{"compound": "Si3H8 adsorbed on Ni/Si-terminated NiSi(111) precovered with 2.6 Si per nm²", "system": "1.16 nm² cell", "method": "RPBE//rev-vdW-DF2", "remark": "the same calculation in rev-vdW-DF2 missed its lab check on clean surfaces; an adsorbed state may be short-lived", "change in adsorption energy from the clean surface (positive if weaker) [eV]": 0.01}
{"compound": "H2/Ru(0001) with 1.3 preadsorbed C6H5C2H5 per nm²", "system": "1.59 nm² cell, PhEt: ethylbenzene", "method": "rev-vdW-DF2", "remark": "this method missed its lab check on clean surfaces; it may split as it lands; the clean surface's cell may differ in width", "change in adsorption energy from the clean surface (positive if weaker) [eV]": 0.03}
{"compound": "OH on the (110) surface of molybdenum precovered with 1.7 (CH3)3CN species per nm²", "system": "supercell area of 1.75 nm²", "method": "rev-vdW-DF2", "remark": "this method missed its lab check on clean surfaces; the clean surface's cell may differ in width", "change in adsorption energy from the clean surface (positive if weaker) [eV]": 0.01}
{"compound": "CH3CHOH on the (111) surface of rhodium precovered with 9.9 CO species per nm²", "system": "supercell area of 1.01 nm²", "method": "r2SCAN+rVV10//rev-vdW-DF2", "remark": "the same calculation in rev-vdW-DF2 missed its lab check on clean surfaces; includes a transfer of charge that depends on the cell, and is probably overstated; the slab's lower magnetic state isn't used; it binds differently on the clean surface", "change in adsorption energy from the clean surface (positive if weaker) [eV]": 0.05}
{"compound": "AlI3 on Al/Ni-terminated NiAl(110) with 12.8 preadsorbed Al atoms/nm²", "system": "supercell area of 0.94 nm²", "method": "rev-vdW-DF2", "remark": "this method missed its lab check on clean surfaces; it may split as it lands", "change in adsorption energy from the clean surface (positive if weaker) [eV]": 0.17}
{"compound": "SiHI2 adsorbed on I-precovered (6.3 nm⁻²) Si-terminated CoSi2(111)", "system": "supercell area of 1.12 nm²", "method": "RPBE//rev-vdW-DF2", "remark": "the same calculation in rev-vdW-DF2 missed its lab check on clean surfaces; an adsorbed state may be short-lived", "change in adsorption energy from the clean surface (positive if weaker) [eV]": 1.58}
{"compound": "IrF6 adsorbed on Ir(111) already carrying 11.6 Al adatoms per square nanometre", "system": "supercell area of 1.03 nm²", "method": "optB88-vdW//rev-vdW-DF2", "remark": "the same calculation in rev-vdW-DF2 missed its lab check on clean surfaces; the surface itself rearranges; an adsorbed state may be short-lived; it may split as it lands; the search may have missed a lower arrangement of the layer; it binds differently on the clean surface", "change in adsorption energy from the clean surface (positive if weaker) [eV]": -4.71}